Computed values

crystal  case  functional  remark  result
pristine surface of amorphous Al2O3  surface Al atom (bonded to 5 O; 2.4 Å below the adsorbate-free surface's top heavy atom) beside intact adsorbed PH3, θ = 0.90 nm⁻²  r2SCAN ΔSCF on r2SCAN+rVV10 geometries  its lab check passed, but had no case like this; one small patch, and a learned potential made the glass; its calibration, in a metal, may not carry over  EB(Al 2p3/2) (adsorbate-free surface E_vac = 0, calibrated to one experimental line) 80.27 eV
pristine aluminum (111) substrate  surface Al atom (bonded to 6 Al, and to C and Co of the adsorbate; 0.3 Å above the adsorbate-free surface's top heavy atom) beside the adsorbed product of the step Co(C5H5)(CO)* → Co(C5H5)* + CO* (earlier: CoCp(CO)2 dissociates at its bond to CO), θ = 0.91 nm⁻²  RPBE ΔSCF on r2SCAN+rVV10 geometries  its lab check passed, but had no case like this; the product may have lower forms  Al 2p3/2 binding energy (referenced to the Fermi level, calibrated to one measured line) 72.80 eV; Al 2p3/2 chemical shift referenced to the substrate's own Al 2p3/2 line 0.15 eV